{"formula": "rhombohedral TmOF", "xc": "r2SCAN meta-GGA", "formation energy [eV/atom]": -4.29}
{"formula": "orthorhombic ordered Na0.75Li0.25", "sg": "#65", "xc": "r2SCAN meta-GGA", "formation energy [eV/atom]": 0.03}
{"formula": "orthorhombic KBCl4 (potassium tetrachloroborate)", "sg": "#40", "xc": "DFT (PBE)", "formation energy [eV/atom]": -1.37}
{"formula": "rhombohedral ErAlN2", "sg": "#166", "xc": "r2SCAN meta-GGA", "formation energy [eV/atom]": -1.54}
{"formula": "rhombohedral SrHfO3 (strontium hafnium oxide)", "sg": "#167", "xc": "r2SCAN meta-GGA", "formation energy [eV/atom]": -3.65, "measured": "SrHfO3 (monoclinic): formation enthalpy -1783.6 kJ/mol (298 K)"}
{"formula": "tetragonal Ag2BaF4", "sg": "#123", "xc": "r2SCAN meta-GGA", "formation energy [eV/atom]": -2.38}
{"formula": "monoclinic CuFeCl6", "sg": "#10", "xc": "r2SCAN+rVV10", "formation energy [eV/atom]": -0.87}
{"formula": "CsIrTe2", "sg": "R-3m", "xc": "DFT (PBE)", "formation energy [eV/atom]": -0.49}
{"formula": "monoclinic BaLaNbVO6", "sg": "#12", "xc": "r2SCAN meta-GGA", "formation energy [eV/atom]": -3.20}
{"formula": "tetragonal Sr2OI3", "sg": "#87", "xc": "r2SCAN+rVV10", "formation energy [eV/atom]": -1.91}
{"formula": "RbNaV2O6", "sg": "P-4", "xc": "r2SCAN meta-GGA", "formation energy [eV/atom]": -2.46}
{"formula": "monoclinic Li3Fe5O8", "sg": "#12", "xc": "r2SCAN+U", "formation energy [eV/atom]": -1.79}
{"formula": "monoclinic LiBi2FeS5", "sg": "#10", "xc": "r2SCAN meta-GGA", "formation energy [eV/atom]": -0.62}
{"formula": "cubic UON", "sg": "#216", "xc": "DFT (PBEsol)", "formation energy [eV/atom]": -2.38}
{"formula": "cubic CsMgF3 (caesium magnesium fluoride)", "sg": "#221", "xc": "HSE06 hybrid DFT", "formation energy [eV/atom]": -3.28}
{"formula": "tetragonal MgNiMnF6", "sg": "#102", "xc": "r2SCAN+U", "formation energy [eV/atom]": -3.03}